CoIrSc2 (space group Fm-3m) / r2SCAN / volume 16.2 Å³ per atom
PdNb2Si2 (space group P4/mbm), Nb-site Hf, 1 out of 12 / PBEsol / density of states within about 0.4 eV of the Fermi level 0.526 states/eV per atom
LaYSeS (space group R3m), neutral Se vacancy, 28-atom cell / HSE06 / density of states within about 0.4 eV of the Fermi level 0.393 states/eV per atom
RhNaSe2 (space group R3m), Se-site Cl (site 1 of 2), 25% Cl doping / r2SCAN (remark: doubtful) / net spin moment of the cell 0.225 μB / largest spin moment on one atom 0.170 μB
Ge6C (space group C2/m), Ge-site Sb (site 5 of 6), 1 out of 24 / PBEsol / density of states within about 0.4 eV of the Fermi level 0.110 states/eV per atom
Li4SeO5 (space group C2/c), (001) surface, 11.6 Å film / LDA / ionization energy 5.64 eV
ScAsSe (space group Pnma) / LDA (remark: doubtful: it includes the strain energy of another functional's geometry) / formation energy -1.29 eV per atom
MoMg3O6 (space group R-3), neutral native Mg interstitial, 40-atom cell, chemical potentials of the pure elements / PBEsol / formation energy -0.42 eV
CdCl2-type nickel dioxide, two-dimensional structure, 2L / HSE06+D3 / ionization energy 9.73 eV
Mo4Nb5 (space group I4/mmm) / r2SCAN / volume 16.8 Å³ per atom
Cu2Co (11-20) (space group P-6m2), 3.7 Å thin film / HSEsol / work function 4.18 eV
AlZr2Si2, (100)-oriented film, thickness ≈ 8 Å, indices referred to the ordered cell / N12-SX / calculated band gap 0.00 eV
Pd2Ba3Ge4, (110)-oriented film, around 8 Å in thickness, indices relative to the ordered structure's axes, outermost Pd exchanged for Pt / PBEsol / density of states within about 0.2 eV of the Fermi level 0.638 states/eV per atom
GaIn2PSb2 (100) (space group I-4m2), 8.7 Å thin film / PBEsol / electron affinity 4.04 eV
ZnAl2Te4 (space group I-4), Pb substituting for Al (site 2 of 2), 1 in 10 / B3PW91 / calculated widest gap near the Fermi level 1.176 eV / net spin moment of the cell 1 μB / largest spin moment on one atom 0.155 μB
In2BaTe4 (100) (space group I422), 8.5 Å thin film / HISS / electron affinity 3.76 eV
Sc2Pd2Sn (space group P4/mbm), (100) surface, 3.7 Å film / HSE06 / density of states within about 0.2 eV of the Fermi level 0.363 states/eV per atom
tristrontium dibismuthide (11-20) (space group P-3m1), 14.1 Å thin film / HSE06 / electron affinity 2.97 eV
Cu6Ag (110) (space group Immm), 8.4 Å thin film / r²SCAN+SOC / work function 4.73 eV
Mo3Nb2Ti (space group Cmm2) / HSE03 / density of states within about 0.2 eV of the Fermi level 0.854 states/eV per atom
BiScO3 (100) (space group Pnma), 8.8 Å thin film / LDA / calculated smallest direct gap 2.257 eV
WPt2Si3 (space group Pmc21) / MS0 / formation energy -0.44 eV per atom
VTi3C2Sb2 (space group P3m1) / PBEsol / bulk modulus 157 GPa
Ti2Ru (space group I4/mmm), (100) surface, 6.1 Å film / vdW-DF-cx / work function 3.08 eV